Computed values

Formula; Symmetry; Functional; Result
CsSH; I4/m; r2SCAN; magnetic moment 0.00 μB per atom
PdPt2Cl6; P-1; HSE06; calculated smallest valence-to-conduction band separation at the same k-point 2.04 eV